compound, symmetry, system, method, remark, result
β-BiPd, -, +1.6% biaxial strain parallel to (100), SevenNet-l3i5 (machine-learned potential), -, E(ε) − E(0) 1.720 meV per atom; average of the two in-plane principal stresses (tension taken as positive) 0.783 GPa
Ti2Pt2GeSi, "P-4m2, tetragonal", +0.75% biaxial strain parallel to (001), PBEsol, -, E(ε) − E(0) 1.132 meV per atom; average of the two in-plane principal stresses (tension taken as positive) 1.521 GPa
Sc3AlN4, "Cmmm, orthorhombic", +1.6% biaxial strain parallel to (001), RPBE, -, E(ε) − E(0) 7.843 meV per atom; average of the two in-plane principal stresses (tension taken as positive) 6.875 GPa
2H-germanium, -, shear strain of +2.4% between the [11-20] and [0001] directions, r2SCAN, -, E(ε) − E(0) 2.072 meV per atom; shearing stress (τ) 1.063 GPa
Ce2CoAgIn, "Pmc2_1, orthorhombic", -2% biaxial strain parallel to (100), MACE-MPA-0 (machine-learned potential), -, E(ε) − E(0) 4.378 meV per atom; average of the two in-plane principal stresses (tension taken as positive) -1.510 GPa
cubic perovskite SrNbO3, Pm-3m, -2.25% biaxial strain in the (001) plane, MACE-MPA-0 (machine-learned potential), -, E(ε) − E(0) 17.84 meV per atom; average of the two in-plane principal stresses (tension taken as positive) -9.991 GPa
Zr3Si5C8, "P3m1, trigonal", "ε_[0001] = -1%, uniaxial", SevenNet-l3i5 (machine-learned potential), -, E(ε) − E(0) 0.931 meV per atom; σ_uniaxial (tensile > 0) -2.343 GPa
In5GaSe6, -, "isolated sheet, both in-plane lattice constants changed by +0.75%", SevenNet-0 (machine-learned potential), -, E(ε) − E(0) 0.730 meV per atom; mean in-plane stress (σxx + σyy)/2 (negative in compression) 0.442 N/m
α-calcium fluoride, -, "-3% biaxial strain in (001), no Poisson relaxation", PET-OMat-S (machine-learned potential), -, E(ε) − E(0) 16.35 meV per atom; average of the two in-plane principal stresses (tension taken as positive) -6.655 GPa
GeSi2O6, "C2, monoclinic", "ε_[100] = -2%, uniaxial", PET-MAD-S 1.6 (machine-learned potential), -, E(ε) − E(0) 1.050 meV per atom; σ_uniaxial (tensile > 0) -1.294 GPa
In4GaP5, Imm2, -1.5% uniaxial strain along [001], PET-OMat-S (machine-learned potential), -, E(ε) − E(0) 1.060 meV per atom; σ_uniaxial (tensile > 0) -0.875 GPa
BP, P63/mmc, -0.5% uniaxial strain along [1-100], rev-vdW-DF2, -, E(ε) − E(0) 0.486 meV per atom; σ_uniaxial (tensile > 0) -1.910 GPa
InGa2P2As, Imm2, -1.2% uniaxial strain along [100], MACE-MPA-0 (machine-learned potential), -, E(ε) − E(0) 0.995 meV per atom; σ_uniaxial (tensile > 0) -1.129 GPa
Sr2HfTiO6, "Amm2, orthorhombic", +0.75% biaxial strain parallel to (001), r2SCAN, -, E(ε) − E(0) 1.418 meV per atom; average of the two in-plane principal stresses (tension taken as positive) 2.532 GPa
SiGeN2O, "P2_1, monoclinic", +1% biaxial strain parallel to (100), PBEsol, -, E(ε) − E(0) 1.622 meV per atom; average of the two in-plane principal stresses (tension taken as positive) 2.224 GPa
Ga3AlN4, "P-43m, cubic", +1% biaxial strain parallel to (110), LDA, -, E(ε) − E(0) 2.852 meV per atom; average of the two in-plane principal stresses (tension taken as positive) 4.310 GPa
W2CuAl5, "P4/mmm, tetragonal", +1.6% biaxial strain parallel to (110), PET-MAD-S 1.6 (machine-learned potential), -, E(ε) − E(0) 8.557 meV per atom; average of the two in-plane principal stresses (tension taken as positive) 5.843 GPa
InGaN2, "Pmn2_1, orthorhombic", "ε_[010] = +1%, uniaxial", GFN1-xTB (tight binding), -, E(ε) − E(0) 0.527 meV per atom; σ_uniaxial (tensile > 0) 1.110 GPa
SiGe, "P6_3/mmc, hexagonal", "ε_[11-20] = -1.2%, uniaxial", PET-OMat-S (machine-learned potential), -, E(ε) − E(0) 1.398 meV per atom; σ_uniaxial (tensile > 0) -1.667 GPa
Ba4PbTi5O15, "P4/mmm, tetragonal", "-1.5% [110] uniaxial strain, lateral dimensions fixed", PBE, -, E(ε) − E(0) 3.135 meV per atom; σ_uniaxial (tensile > 0) -4.849 GPa
IrCoGeSi, P21, "+1.5% uniaxial strain along [100], other dimensions held", PBE, -, E(ε) − E(0) 1.396 meV per atom; σ_uniaxial (tensile > 0) 2.195 GPa
SiGe7, P3m1, -4.5% uniaxial strain along [0001], PBEsol, doubtful, E(ε) − E(0) 20.74 meV per atom
W (tungsten), -, -0.75% biaxial strain parallel to (110), GFN1-xTB (tight binding), -, E(ε) − E(0) 3.540 meV per atom; average of the two in-plane principal stresses (tension taken as positive) -4.531 GPa
PdPtNi2O4, C2/m, +1.2% biaxial strain in the (100) plane, MACE-MPA-0 (machine-learned potential), -, E(ε) − E(0) 1.949 meV per atom; average of the two in-plane principal stresses (tension taken as positive) 2.264 GPa
Cd3SeTe2, "I-4m2, tetragonal", +0.8% biaxial strain parallel to (001), MACE-MPA-0 (machine-learned potential), -, E(ε) − E(0) 0.451 meV per atom; average of the two in-plane principal stresses (tension taken as positive) 0.260 GPa
MgZn5O6, "P31m, trigonal", "+2% biaxial strain in (10-10), no Poisson relaxation", PBEsol, -, E(ε) − E(0) 8.302 meV per atom; average of the two in-plane principal stresses (tension taken as positive) 5.715 GPa
Mg2TiGeO6, "R3, rhombohedral", +1% biaxial strain parallel to (0001), PBEsol, -, E(ε) − E(0) 2.337 meV per atom; average of the two in-plane principal stresses (tension taken as positive) 4.048 GPa
TiCoCu2, "P4mm, tetragonal", +0.5% biaxial strain parallel to (001), EAM (force field), doubtful: it relaxed to a cell whose proportions differ from the given one's by over 8%, E(ε) − E(0) 0.131 meV per atom; average of the two in-plane principal stresses (tension taken as positive) 0.325 GPa
MnP-type iron arsenide, "Pnma, orthorhombic", -0.75% biaxial strain parallel to (100), SevenNet-l3i5 (machine-learned potential), -, E(ε) − E(0) 0.460 meV per atom; average of the two in-plane principal stresses (tension taken as positive) -0.768 GPa
Cd2SeS, Pmn21, "+1.5% biaxial strain in the (001) plane, other dimensions held", MACE-MPA-0 (machine-learned potential), -, E(ε) − E(0) 3.574 meV per atom; average of the two in-plane principal stresses (tension taken as positive) 1.311 GPa
ZrW2MoN4, "P2/m, monoclinic", "ε_[100] = -0.8%, uniaxial", SevenNet-0 (machine-learned potential), -, E(ε) − E(0) 0.745 meV per atom; σ_uniaxial (tensile > 0) -2.809 GPa
MnFe2, "Fmmm, orthorhombic", "+1.6% biaxial strain in (010), no Poisson relaxation", MEAM (force field), -, E(ε) − E(0) 6.715 meV per atom; average of the two in-plane principal stresses (tension taken as positive) 5.424 GPa